## diamond cubic Si (Fd-3m), interstitial As, charge 0, spin 1/2, about Cs symmetry, nucleus: Si with 4 Si at 2.31 to 2.36 Å, 3.77 Å from the atom with the most spin, mean of 2 alike
HSE results
net unpaired spin inside the atomic Voronoi polyhedron: 0.019 electrons
s-orbital spin population in the atom's PAW sphere: 0.004 electrons
atomic p spin population ρ_p (PAW sphere): 0.006 electrons

## 4H-SiC (P63mc), O on C's site next to interstitial O, 4H polytype, charge +1, spin 1/2, on the hexagonal site of C, about Cs symmetry, nucleus: Si with 4 C at 1.87 to 1.89 Å, 2.98 Å from the atom with the most spin
HSE results
remark: this charge is never the stable one
net unpaired spin inside the atomic Voronoi polyhedron: 0.030 electrons
s-orbital spin population in the atom's PAW sphere: 0.003 electrons
atomic p spin population ρ_p (PAW sphere): 0.006 electrons
N_d↑ − N_d↓ in the atom's PAW sphere: 0.006 electrons

## monoclinic HfO2, Nb incorporated on the Hf sublattice, charge -1, spin 1, about C1 symmetry, nucleus: Hf with 7 O at 2.05 to 2.26 Å, 3.39 Å from the atom with the most spin
HSE results
net unpaired spin inside the atomic Voronoi polyhedron: 0.009 electrons
N_d↑ − N_d↓ in the atom's PAW sphere: 0.007 electrons

## beta-Si3N4, Si antisite on the N site neighboring O in an interstitial position, charge 0, spin 1/2, on the N site with 3 Si at a mean 1.74 Å, about C1 symmetry, nucleus: Si with 4 N at 1.71 to 1.74 Å, 3.44 Å from the atom with the most spin
DD-PBE0 on HSE06 geometries results
remark: this charge is never the stable one
net unpaired spin inside the atomic Voronoi polyhedron: 0.002 electrons

## α-quartz SiO2 (P3221), Nb on Si's site, charge -1, spin 1, about C2 symmetry, nucleus: Nb with 4 O at 1.97 to 2.02 Å, part of the defect and with the most spin
DD-PBE0 on HSE06 geometries results
net unpaired spin inside the atomic Voronoi polyhedron: 1.582 electrons